Calculated properties

We ran r²SCAN on CaNi2SiAs (I4mm) and found that its width of the hyperbolic region is 0.00 eV and its avg. Im ε_inter for λ from 800 to 2500 nm is 24.

We ran r²SCAN on intermetallic BaLa4Ag5 (P4/mmm, no. 123) and found that its width of the hyperbolic region is 0.00 eV and its avg. Im ε_inter for λ from 800 to 2500 nm is 23.

When intermetallic Mg7Ga2 (P-31m, no. 162) is calculated with r²SCAN, the width of the hyperbolic region is 0.00 eV and the avg. Im ε_inter for λ from 800 to 2500 nm is 76.

We ran r²SCAN on ordered Zr3In0.5Ga0.5 (P4/mmm, no. 123) and found that its width of the hyperbolic region is 0.00 eV and its avg. Im ε_inter for λ from 800 to 2500 nm is 50.